Simulation summary

compound	space group	system	method	remark	result	expt.
CsNa2F3	#71	(010)-oriented surface, 9.1 Å thick film	WC	-	EA 1.01 eV	-
TiHfNbC3	#107	(110)-oriented surface, 8.9 Å thick film	rev-vdW-DF2	-	calculated band gap 0.00 eV	-
TaNb14Mo	#123	neutral Nb vacancy defect (site 2 of 5), supercell size: 32 atoms	HSE06 hybrid DFT	-	density of states N(E) averaged over approximately EF ± 0.4 eV 1.035 states/eV per atom	-
ordered Hf0.5Ti0.5Zn	#123	neutral Ti antisite on the Hf site, pure-element reservoirs, 32-atom supercell	DFT (PBEsol)	-	ΔEf 0.10 eV	-
MgZnO2	Pmc21	N substituting for O (next to 3 Mg and 1 Zn), 1 in 16	r²SCAN+D3(BJ)	-	calculated widest gap in the density of states around EF 0.975 eV; calculated HOMO-LUMO gap 0.694 eV	Mg0.5Zn0.5O (alloy): band gap = 4.5 eV (film, metastable solid solution)
cadmium carbodiimide (CdCN2)	#166	-	SOGGA	-	calculated widest gap in the density of states around EF 2.279 eV; calculated HOMO-LUMO gap 2.279 eV	-
La2Au4GaSi3	P-4m2	neutral Au vacancy (site 3 of 3), 30-atom cell	r2SCAN meta-GGA	-	average outward movement of the atoms coordinating the defect site -0.316 Å; maximum host-atom displacement 0.673 Å	-
Pd13Sn2	#2	(010)-oriented surface, 11.9 Å thick film	HSEsol	-	calculated band gap 0.00 eV	-
MnFe2Ni	P3m1	-	DFT (PBEsol)	-	net magnetic moment μ 0.31 μB/atom	-
BiSbOS2	P4/nmm	P substituting for S (1-fold site), 25% P	r²SCAN+D4	doubtful: the moment doesn't fit the electron count, so bands are partly filled on this k-mesh	calculated HOMO-LUMO gap 0.000 eV	-
CrMo2CN2	P-6m2	-	r²SCAN+rVV10	-	average volume per atom 9.5 Å³/atom	-
Co2Pt2Ni3	#166	Fe-for-Ni substitution (next to 6 Co and 6 Ni), 8.33% Fe doping	r2SCAN meta-GGA	doubtful: the cell, or its vacuum, may be too small for this result	⟨d⟩ from the doped site to its 12 NNs 2.548 Å	-
BiGaO3	#148	S-for-O substitution, 1-in-24 replacement	vdW-DF2	doubtful: it relaxed to a cell whose proportions differ from the given one's by over 8%	substitution energy E_sub 2.33 eV	-
UO2Cl	-	nanosheet	TASK	-	EA 5.77 eV	-
YZrMo4	#216	neutral Y antisite on the Zr site, supercell size: 24 atoms	HSE06 hybrid DFT	-	density of states N(E) averaged over approximately EF ± 0.4 eV 0.785 states/eV per atom	-
Cu4Zn2SnGeSe8	#38	-	DFT (PBEsol)	-	average volume per atom 22.1 Å³/atom	-
WRu2Pt	P4/mmm	neutral Ru-on-Pt antisite, 32-atom cell, from the pure elements	WC	doubtful: it includes the strain energy of another functional's geometry	ΔEf 0.54 eV	-
wurtzite ZnS	P63mc	neutral Cu interstitial, 36-atom cell	DFT (PBEsol)	doubtful	net μ_spin per cell 0.500 μ_B; max. atomic spin moment ms 0.069 μ_B	-
HfFe4Pt	#216	Ta-for-Hf substitution, 1-in-4 replacement	r2SCAN meta-GGA	-	density of states N(E) averaged over approximately EF ± 0.4 eV 0.707 states/eV per atom; DOS spin polarization near EF -48.58 %; net μ_spin per cell 37.69 μ_B; max. atomic spin moment ms 2.551 μ_B	-
Ag2Pt2AlGa	#6	-	WC	doubtful: it includes the strain energy of another functional's geometry	enthalpy of mixing ΔH_mix from the Pmc21 end members Ag4AlGa and Pt4AlGa -57.63 meV/atom	-
Ca4MgAg3	#123	neutral Ag vacancy defect (site 3 of 3), supercell size: 32 atoms	DFT (PBEsol)	-	density of states N(E) averaged over approximately EF ± 0.4 eV 0.735 states/eV per atom	-
orthorhombic CaGe2O5	-	K-for-Ca substitution, 1-in-4 replacement	N12	doubtful	calculated widest gap in the density of states around EF 1.994 eV	-
CsNaHgTe2	#12	neutral Hg vacancy defect, supercell size: 30 atoms	r2SCAN meta-GGA	doubtful: the cell, or its vacuum, may be too small for this result	calculated widest gap in the density of states around EF 1.089 eV; calculated HOMO-LUMO gap 1.089 eV	-
Al3AsSb2	#119	(100)-oriented surface, 10.6 Å thick film	PBEsol+D3	doubtful: it includes the strain energy of another functional's geometry	surface energy γ 0.80 J/m²	-